Calculations on chlorine at the aluminum position in PdAl (space group P2$_1$3) with r²SCAN (remark: not checked against measurements) yield a relative formation energy of Cl (most stable site = 0) under extreme Pd-rich conditions, at which a native defect forms at no energy cost of 0.00 eV, a relative formation energy of Cl (most stable site = 0) under extreme Al-rich conditions, at which a native defect forms at no energy cost of 1.31 eV and a formation energy relative to the most stable Cl site, at the midpoint of the chemical potential range of 0.00 eV.